Computed values

| Crystal | System | Functional | Remark | Total electron-impact ionization cross section at 8 eV [Å²] | Total electron-impact ionization cross section at 10 eV [Å²] | Total electron-impact ionization cross section at 12 eV [Å²] | Total electron-impact ionization cross section at 15 eV [Å²] | Total electron-impact ionization cross section at 20 eV [Å²] | Total electron-impact ionization cross section at 30 eV [Å²] |
|---|---|---|---|---|---|---|---|---|---|
| gaseous MnH(CO)2 | name: dicarbonylhydridomanganese | binary-encounter-Bethe (BEB) theory on G0W0 levels//ωB97X-D3(BJ) | not checked against measurements; a ground state's spin is unsure | 0.112 | 0.434 | 1.01 | 1.87 | 3.67 | 6.73 |
| gaseous La(NH2) | name: amidolanthanum | binary-encounter-Bethe (BEB) theory on G0W0 levels//ωB97X-D3(BJ) | not checked against measurements | 3.21 | 4.99 | 6.41 | 8.03 | 9.70 | 11.1 |